Simulation summary

Si–C bond cleavage in the SiC or SiCO cluster model Si(OH)3-CH2SiH3 by F⁻ in aqueous solution, 1 further explicit water, etchant at 1 mol/L, associative path
functional: ωB97M-V/C-PCM//B3LYP-D4
remark: this method missed its lab check; the change with temperature is unreliable; B3LYP-D4 and ωB97M-V disagree, so the saddle may be misplaced; with so few waters the separated reactants lie too high, so the etchant seems too reactive
log10 of the per-bond transition state theory rate in s⁻¹ at 80 °C in 1 M etchant: -2.5

adsorbed C atom on CoAl(110) with mixed Al–Co termination
functional: rev-vdW-DF2
remark: this method missed its lab check
formation energy with CH4(g) and H2(g) as reference states: 1.65 eV

non-crystalline In–Ga–Zn oxide with [In]:[Ga]:[Zn] = 3:1:1, Ga atom (bonded to 5 O at 1.88 to 2.01 Å), no defects, quench #2
functional: r2SCAN with semicore states
remark: such values missed their lab check; a learned potential made the glass
⁷¹Ga quadrupole coupling constant (C_Q): 7.8 MHz

clean (010)-oriented NiSi surface (Pnma convention, b shorter than a and c), surface Si atom (bonded to 4 Ni and Si, and to O of the adsorbate; level with the adsorbate-free surface's top heavy atom) beside intact adsorbed MeOH, at a coverage of 0.89/nm²
functional: RPBE ΔSCF on r2SCAN+rVV10 geometries
remark: its lab check passed, but had no case like this; the thin slab distorts; the surface is metastable, as it has a lower form
binding energy of the Si 2p3/2 photoemission line (zero at the Fermi level, calibrated using one measured line): 100.08 eV
Si 2p3/2 CLS relative to the substrate component: 0.41 eV

a-InGaZnO4 cooled at a rate of 270 × 10¹² K/s, In atom (neighbours O at 2.06, 2.08, 2.14, 2.19 and 2.23 Å; nearest metal Zn at 3.06 Å; 5.03 Å from the defect) at interstitial H (charge 0; as H on metal; nearest metals Zn at 1.7 Å, Zn at 1.7 Å, Zn at 2.6 Å, Zn at 2.7 Å and Zn at 3.0 Å)
functional: r²SCAN
remark: a learned potential made the glass; this method's Ga and In couplings were 30 to 70% too small in two measured radicals; the isotropic part lacks core polarization; this form is never the stable one in HSE06
¹¹⁵In isotropic hyperfine coupling constant: -19.3 MHz
weakest principal hyperfine coupling to the indium-115 nucleus: -18.2 MHz
A_mid(¹¹⁵In) (hyperfine principal value of intermediate magnitude): -19.6 MHz
¹¹⁵In hyperfine interaction along the principal axis of strongest coupling: -20.0 MHz

Si (space group Fd-3m, No. 227), Ga on Si's site at the Frank partial of interstitial type, Burgers vector 1/3⟨111⟩, line along ⟨110⟩, fault plane (111), core structure: 5/7 ring, with every atom fourfold, one defect per 15.4 Å of line
functional: HSE06 on r2SCAN geometries
remark: the same calculation in r2SCAN missed its lab check
Eb to the dislocation (Eb > 0 attractive), EF − E_VBM = 0.19 eV: 1.06 eV
Eb to the dislocation (Eb > 0 attractive), EF − E_VBM = 0.8 eV: 0.53 eV

single Mg atom on freestanding pristine monolayer 1T-SnS2
functional: RPBE on r2SCAN+rVV10 geometries
remark: the same calculation in r2SCAN+rVV10 missed its lab check
E_ads at the most favorable site, referenced to the isolated atom, positive for binding: 1.74 eV

82° (-5 5 -6)/(2 1 -1) asymmetric grain boundary in θ-CuAl2
functional: r²SCAN
site-to-nucleus distance of the largest interstitial site: 2.16 Å

gas-phase silylation Ir(MeCp)(cod) + SiH4 → Ir(SiH3)(cod) + MeCpH, MeCpH: 1-methylcyclopentadiene, cod: 1,5-cyclooctadiene
functional: PBE0-D3(BJ)//ωB97X-D3(BJ)
remark: not checked against measurements
H(TS) − ΣH(isolated starting reactants) at 298 K for step 2 of 2 on the singlet path: 100.7 kJ/mol

the gas-phase reaction Ir(cod)Cp → IrCp + cod, cod: 1,5-cyclooctadiene
functional: a collision-limit estimate on r2SCAN-D4//PBE0-D3(BJ) with Lindemann falloff
remark: not checked against measurements; the products need a change of spin
log10 of the upper-bound first-order rate constant (s⁻¹) at 300 °C under 100 Pa of N2: -24.2

Ti segregant at the N-terminated Rh(111)/TiN(111) coincidence interface, areal solute density 1/1.00 nm⁻², commensurate 16:13 surface cells, θ = 13.9°, ε(TiN) = -0.4%, -0.4%
functional: PBEsol
remark: the same calculation in r2SCAN missed its lab check; an idealized interface, with no sites tried inside the TiN
Rice-Wang change in work of separation per solute atom, solute on the TiN fracture surface (negative if embrittling): -0.56 eV

bare tungsten(110), reaction CHO2* → H* + CO2 at a full inhibitor layer of HCOOH (bound by HCOOH → CHO2* + ½ H2; 7.4 per nm²), slab cell with a surface area of 1.48 nm²
functional: transition-state theory on rev-vdW-DF2//r2SCAN+rVV10
remark: r2SCAN+rVV10 missed its lab check on layers' densities and losses; a higher saddle may lie on the way; the loss may only thin the layer
base-10 logarithm of the per-site net rate in s⁻¹ at 150 °C, assuming no competing reactions: -2.9
base-10 logarithm of the per-site net rate in s⁻¹ at 250 °C, assuming no competing reactions: 0.3
base-10 logarithm of the per-site net rate in s⁻¹ at 350 °C, assuming no competing reactions: 2.5
base-10 logarithm of the per-site net rate in s⁻¹ at 450 °C, assuming no competing reactions: 4.1

aqueous-phase H2O2 oxidation of the SiH2(OH)-Si(SiH3)3 cluster model of Si at its Si-Si bond, with 3 extra water molecules treated explicitly, 1 mol L⁻¹ etchant, oxidation via a multistep mechanism
functional: LC-ωPBE-D3(BJ)/SMD//B3LYP-D4
remark: this method missed its lab check; the change with temperature is unreliable
log10 of the per-bond transition state theory rate in s⁻¹ at 80 °C in 1 M etchant: -4.7

bare copper(111), methoxytrimethylsilane adsorbed, at a gas pressure of 10 Pa, in a 0.88 nm² simulation cell
functional: transition-state theory on r2SCAN+rVV10
log10(θ) at adsorption-desorption equilibrium for the intact molecule, 250 °C, reactions ignored: -7.0

gaseous Ru(EtCp)(CO)2, name: dicarbonyl(ethylcyclopentadienyl)ruthenium
functional: ωB97X-D3(BJ)
shortest Ru–C bond length (central atom to ligand): 1.881 Å
longest Ru–C distance from the central atom to a ligand: 2.276 Å
∠C–Ru–C: 93 degrees
smallest C-Ru-EtCp angle: 128 degrees
largest C-Ru-EtCp angle: 130 degrees

the reaction Ni(EtCp)2(g) + Al(CH3)3(g) → NiAl(s) + 2 cyclo[C(CHCH3)CHCHCHCH](g) + 3/8 CH3CCH(g) + H2(g) + 15/8 CH4(g)
functional: r2SCAN+rVV10//rev-vdW-DF2
remark: this method missed its lab check, putting depositions too far uphill
electronic contribution to the reaction energy: 0.54 eV
reaction free energy ΔG(T = 200 °C, pi = 1 bar for each gas): -1.61 eV
reaction free energy ΔG(T = 300 °C, pi = 1 bar for each gas): -2.00 eV
reaction free energy ΔG(T = 400 °C, pi = 1 bar for each gas): -2.38 eV

gaseous MeOH, name: methanol
functional: ωB97M-V//ωB97X-D3(BJ)
first vertical ionization energy: 10.93 eV
adiabatic ionization potential: 10.59 eV

InAs (F-43m) with Si on 1.56% of the As sites (2.8×10²⁰ cm⁻³), periodic array of neutral dopants, at the undoped r2SCAN+rVV10 lattice, no spin-orbit coupling
functional: LAK on r2SCAN geometries
remark: the same calculation in HSE06 missed its lab check
shift of the absorption onset to higher energy on adding as many holes to the rigid bands of the undoped host: 0.239 eV
m_opt (pristine host, rigid-band model, equal hole density): 0.482 m_e
ħω_p (unscreened, undoped host in the RBA, equal hole density): 0.891 eV

β-Si3N4(0001) with NH2 and NH coverages of 6.0 and 6.0 nm⁻², band of the antisymmetric Si-H stretch of SiH3 bonded to N (one mode per cell) at the reacting site after the step N-H* + SiH3(NiPr2) → N-SiH3* + HNiPr2, A_cell = 1.5 nm²
functional: rev-vdW-DF2
remark: not checked against measurements; the product may have lower forms
IR intensity per cell from the dynamic dipole normal to the surface: 1.3 km/mol

isolated As⁰–Bi⁰ atom pair, lowest-lying state found, measured from the free-atom dissociation limit
functional: scalar-relativistic CCSD(T)
remark: not checked against measurements
pair potential V(r) at r = 0.8 Å: 622.6 eV
pair potential V(r) at r = 0.9 Å: 382.4 eV
pair potential V(r) at r = 1 Å: 237.8 eV

polar orthorhombic (Pca21) HfO2 with Al on 6.25% of the cation sites and compensating vacancies on 1.56% of the O sites, clamped to the polar phase's (111) plane at 0% biaxial strain, in its own lowest orientation, one quasi-random Hf30Al2O63 cell
functional: r2SCAN+rVV10
mean Bader charge on Al atoms: 2.59 e
mean Bader charge on Hf atoms: 2.73 e
mean Bader charge on O atoms: -1.38 e

gaseous ZnBrI, name: bromoiodozinc
functional: ωB97M-V without VV10//ωB97X-D3(BJ)
μ: 0.52 D

cluster of 6 Pd atoms on Ta(110), without surface reaction
functional: r2SCAN+rVV10
remark: this method missed its lab check
energy of the heaped or upright form less the flat-lying form: 2.29 eV

O interstitial in an amorphous In-Ga mixed oxide (In:Ga = 1:1 by moles of metal), charge 0, as a peroxide ion, with O bonded to Ga at 1.90 Å, In at 2.18 Å, In at 2.53 Å, and O bonded to In at 2.13 Å, In at 2.43 Å
functional: r²SCAN
remark: a learned potential made the glass
O–O bond length: 1.478 Å
largest harmonic vibrational wavenumber with only the defect atoms free to move: 880 cm^-1
mean atoms-in-molecules (AIM) charge of that oxygen: -0.71 e